Calculated properties

Crystal; Symmetry; System; Functional; net spin moment [μ_B/atom]; experiment
Ga4Mn3PdY2; P-4m2, tetragonal; -; optB88-vdW+SOC; 0.96; -
TiCo4Cu; F-43m; -; PBEsol+SOC; 0.73; -
Al2Fe5Cr; I4/mmm, tetragonal; uniaxial strain ε = -1.2% along [001]; PBEsol; 0.51; -
PuRb2O2Cl4; C2/m, monoclinic; -; HSE06; 0.22; -
CrMn2Co; Fm-3m; +2.4% biaxial strain in the (110) plane, other dimensions held; r²SCAN; 2.81; -
Co2FeAl; Fm-3m; +2.4% biaxial strain in the (110) plane; LDA; 1.22; unstrained Co2FeAl (Heusler, Fm-3m): saturation moment per atom 1.24 μB
Mg2MnIBr5; Cm; spins alternating (110) planes; r²SCAN; 0.00; -
Mn2Gd2O7; C2/m, monoclinic; uniaxial strain ε = -3.6% along [100]; HSE06; 1.82; -